Computed values

With LDA+U, we obtain for Cd2SO4 in P2/c a theoretical min. direct gap of 2.596 eV. With r²SCAN, we obtain for tetragonal AuCo2Sn in P4/mmm (+2% isotropic strain within the (100) plane) (remark: doubtful) a lowest optical phonon frequency at Γ (imaginary shown as negative) of 70.37 cm^-1. With PET-OMat-S (machine-learned potential), we obtain for trigonal HfPt3Se10Sn in P3m1 (remark: doubtful: it includes the strain energy of another functional's geometry) a ΔE_f of -0.57 eV atom⁻¹. With MACE-MPA-0 (machine-learned potential), we obtain for MoNi7 in Fm-3m a lowest optical phonon frequency at Γ (imaginary shown as negative) of 94.16 cm^-1. Calculations on tetragonal Ru3Ta8Zn in P4/mmm with PBEsol yield a theoretical energy band gap of 0.00 eV. Calculations on triclinic C6H5IN2 in P-1 with rVV10 (remark: without LO-TO splitting) yield a maximum zone-center phonon frequency (no LO-TO splitting) of 3140 cm^-1. Calculations on orthorhombic CrCuNi2 in F222 with PBEsol yield a ΔE_f of 0.10 eV atom⁻¹. With LDA, we obtain for hexagonal cadmium sulfide ([0001], [11-20] shear strain component = +4.5%) a theoretical energy band gap of 1.17 eV. In experiments on unstrained CdS (hexagonal, P63mc), the band gap is 2.42 eV.